Calculated properties

compound	space group	system	method	energy relative to the P-6m2 order with 13% unlike pairs [meV/atom]
Ta2Nb2MoP5	P-6m2	P-6m2 order with 7% unlike pairs	PET-OMAD-S (machine-learned potential)	-1.948